DFT results

Al2Ca (No. 191), P6/mmm starting geometry / DFT (PBE) / frequency of the lowest Γ-point optical mode (negative values denote imaginary frequencies): 148.8 cm^-1
Al2PAs (Cm), +1.6% biaxial strain in the (001) plane / PET-OMat-S (machine-learned potential) / E(ε) − E(0): 5.844 meV per atom / mean in-plane stress σ∥ (positive = tensile): 2.563 GPa
Ti3S2Se2Te2 (No. 12), keeping the Hf3S2Se2Te2 lattice / rev-vdW-DF2 (remark: doubtful) / electronic density of states near the Fermi level (within about 0.2 eV): 0.321 states/eV per atom
Hg2Mn2S3Se (No. 160) / MACE-MPA-0 (machine-learned potential) (remark: not the ground state) / formation energy from the elements: -0.33 eV/atom